Q: What does r²SCAN with HSE06 band edges give for Sn on Ga's site in Ga3AlP4 (P-43m) (an ordered alloy) (remark: a further charge may be stable; this method missed its lab check)?
A: The highest stable charge state is 1 e and the lowest value of q among the stable charge states is 0.00 e.

Task: estimate the PBEsol on HSE06 geometries result for the complex formed by a Lu-on-Hf substitution and Li in an interstitial position in m-HfO2 (charge +1, spin 1/2, about C1 symmetry, nucleus: Lu with 7 O at 2.18 to 2.31 Å and 1 Li at 2.60 Å, part of the defect, 2.31 Å from the atom with the most spin) (remark: the isotropic part lacks core polarization).
Answer: ¹⁷⁵Lu isotropic hyperfine coupling constant A_iso -14.3 MHz and anisotropic ¹⁷⁵Lu hyperfine constant b (A∥ = a + 2b) 1.29 MHz

Q: What does r²SCAN+rVV10 give for the etch step I2(g) → I (on a further Si) + I (on a further Si), with the surface's Si-Si parted, and Si-H formed (the first reaction of I2 near the Si-Si back bond of (*Si)(*SiH)2SiI) on slab of Si(110) whose top-layer atoms are each capped with one H (lateral cell size: 1.25 nm²)?
A: The μ_⊥(products adsorbed) − μ_⊥(initial surface) per cell, positive toward the vacuum is -0.52 e Å.

Q: What does RPBE on r²SCAN geometries give for an added Hf atom in a-Hf41Si11N48 (relaxed from the largest voids, site-averaged) (remark: the same calculation in r2SCAN missed its lab check; a learned potential made the glass; some hops don't start from their lowest state; single hops understate the barrier to diffusion)?
A: The E_m of the easiest single hop is 1.10 eV and the E_sol(TS) of the lowest-barrier hop, ref. bulk Hf is 1.47 eV.

Q: What does HSE06 give for the complex formed by a F-on-O substitution and a Ti-on-Zr substitution in baddeleyite (O2Zr) (charge -1, spin 1, on the O site with 3 Zr at a mean 2.09 Å, about C1 symmetry, nucleus: O with 3 Zr at 2.12 to 2.20 Å and 1 Ti at 2.29 Å, 2.29 Å from the atom with the most spin)?
A: The isotropic ¹⁷O hyperfine constant A_iso is 1.89 MHz, the anisotropic ¹⁷O hyperfine coupling constant b (A∥ = a + 2b) is 0.50 MHz, the net spin within the atom's Voronoi cell is 0.024 electrons, the net s-electron spin within the atom's projector augmented-wave sphere is -0.001 electrons and the p-projected spin magnetization within the atom's PAW sphere is -0.002 electrons.

Task: estimate the harmonic transition-state theory on r²SCAN+rVV10//rev-vdW-DF2 result for the transfer of one iodine atom from CH3CH2I* to the surface, leaving C2H5*, on Mo(110) initially covered with 2.3 EtCp groups/nm² (periodic surface cell of 1.75 square nanometres) (remark: the same calculation in rev-vdW-DF2 missed its lab check on clean surfaces' barriers; the barrier may be too high, as the path starts above the reactants' lowest state; the barrier may be too low, as DFT didn't follow the whole path; any barrier to entering the layer is left out).
Answer: base-10 logarithm of the reaction probability per incident gas molecule at 300 °C, if not blocked by the layer 0.0

Q: What does r²SCAN with HSE06 band edges give for Mg in an interstitial position in ordered In0.25Al0.75P (P-43m, No. 215) (chemically ordered alloy) (remark: a lower state may be missing; a further charge may be stable)?
A: The highest stable charge state is 2 e.

Task: estimate the PBE0-D3(BJ)/SMD//B3LYP-D4 result for the aqueous cleavage of the Si-N bond of Si(OH)3-NHSiH3 (a cluster model of silicon nitride) by water (4 further explicit waters, in pure water, associative path) (remark: this method missed its lab check; the change with temperature is unreliable; ωB97M-V's Si-N barriers are far below those from measured etch rates).
Answer: per-bond log10 TST rate (rate in s⁻¹) in water alone at T = 80 °C -0.7 and per-bond log10 TST rate (rate in s⁻¹) in water alone at T = 160 °C -0.2